{"compound": "hexagonal nickel tungsten nitride (NiWN2)", "space_group": "P63/mmc", "method": "r2SCAN meta-GGA", "shear modulus [GPa]": 163, "Young's modulus [GPa]": 415}
{"compound": "hexagonal hafnium beryllium boride (Hf2BeB3)", "space_group": "P63/mmc", "method": "r2SCAN meta-GGA", "shear modulus [GPa]": 210.4, "Young's modulus [GPa]": 480}
{"compound": "monoclinic ferric orthophosphate", "space_group": "P21/c", "method": "r2SCAN+U", "shear modulus [GPa]": 30, "Young's modulus [GPa]": 78}
{"compound": "orthorhombic chromium rhenium cobalt boride (CrRe3Co2B3)", "space_group": "Amm2", "system": "spin polarization neglected", "method": "r2SCAN meta-GGA", "shear modulus [GPa]": 151, "Young's modulus [GPa]": 399}